Cr₉C₇N₂ [P6̄m2], element: N, hole: whole / r2SCAN, with a whole hole / first inflection of the N K edge with a whole hole: 398.3 eV / first peak of the N K edge with a whole hole: 398.8 eV / cross-section at the first peak of the N K edge with a whole hole: 2.871 Mb / tallest peak of the N K edge with a whole hole: 398.8 eV